Calculated properties

| Compound | Space group | System | Functional | Remark | Result |
|---|---|---|---|---|---|
| PbSrO2 | #26 | - | DFT (LDA) | - | electron effective mass m* 0.33 m_e |
| Co2Al3RuCu2 | I4mm | - | DFT-PBEsol | doubtful: it relaxed to a cell whose proportions differ from the given one's by over 8% | calculated band gap 0.0 eV |
| V2MgS6 | #12 | - | PET-OMAD-S (machine-learned potential) | - | polycrystalline shear modulus in the Voigt-Reuss-Hill approximation 18.73 GPa; Young's modulus (Voigt–Reuss–Hill average) 48.21 GPa; highest phonon frequency at q = 0 for the cell used in the calculation 538.5 cm⁻¹; Poisson's ratio νH in the Hill approximation 0.287; polycrystalline P-wave velocity 4.885 km s⁻¹; aggregate shear-wave velocity VS 2.669 km s⁻¹ |
| GaSc2P | #63 | (001) biaxial strain, ε = +1% | MACE-MPA-0 (machine-learned potential) | - | energy difference ΔE with respect to the unstrained lattice 1.826 meV/atom; mean in-plane stress σ∥ (positive = tensile) 1.466 GPa |
| tetragonal SnO | - | ε_[110] = -3%, uniaxial | optB88-vdW | - | lowest zone-center optical phonon frequency (negative if imaginary) 107.0 cm⁻¹ |
| Ga2CuAgSe2Te2 | #5 | - | BEEF-vdW | - | mean atomic volume 28 A^3/atom |
| CaMgIn2 | Fm-3m | - | MS0 | - | E_f -0.4 eV atom⁻¹ |
| Au3NiMg2 | #166 | - | optB88-vdW | - | mean atomic volume 18 A^3/atom |
| Mo3Ta2 | #69 | - | DFT-PBEsol | without LO-TO splitting | maximum zone-center phonon frequency (no LO-TO splitting) 257 cm⁻¹ |
| Pd2TiSb | #123 | - | PET-OMAD-S (machine-learned potential) | - | polycrystalline shear modulus in the Voigt-Reuss-Hill approximation 40.75 GPa; Young's modulus (Voigt–Reuss–Hill average) 112.3 GPa; C11 186.8 GPa; C12 140.1 GPa; C13 132.3 GPa; C33 196.8 GPa |
| Cd3NiO4 | #47 | - | DFT-r2SCAN | - | magnetic moment per atom 0.0 μ_B/atom |
| Al2In5Sb3As4 | #160 | - | DFT (LDA) | doubtful: it includes the strain energy of another functional's geometry | E_f -0.2 eV atom⁻¹ |